Simulation summary

BeZnS2 (space group Pna2_1), neutral zinc monovacancy, 32-site supercell, all Δμ = 0 relative to the elemental phases; r²SCAN+D3(BJ); formation energy 4.80 eV
Sc2CuGa2 (space group C2/m), neutral Cu vacancy, 30-atom cell, from the pure elements; hybrid DFT (HSE06) (remark: doubtful: it includes the strain energy of another functional's geometry); formation energy 1.53 eV